Simulation summary

Within r2SCAN meta-GGA, B10La9Pt26 (space group I4mm, tetragonal) is found to have a formation energy of -0.93 eV/atom.
Within optB86b-vdW, HfTe3 (space group P21/m, monoclinic) is found to have a formation energy of -0.63 eV/atom.
AlHf2MgN4 (space group P4/mmm, tetragonal) was studied in r2SCAN meta-GGA, where its formation energy equals -1.53 eV/atom.
Within r2SCAN+rVV10, Ag2Al2Be3Te8Zn (space group P-4, tetragonal) is found to have a formation energy of -0.41 eV/atom.